r²SCAN run on Pd7ZnSb2As2 (I4/mmm, tetragonal) finished: 4d orbital population per Pd atom (occupied states) = 9.3, centroid of the occupied Pd 4d PDOS (E_F = 0) = -3.13 eV, 3d orbital population per Zn atom (occupied states) = 10, centroid of the occupied Zn 3d PDOS (E_F = 0) = -6.88 eV, 5s orbital population per Sb atom (occupied states) = 1.7, centroid of the occupied Sb 5s PDOS (E_F = 0) = -9.23 eV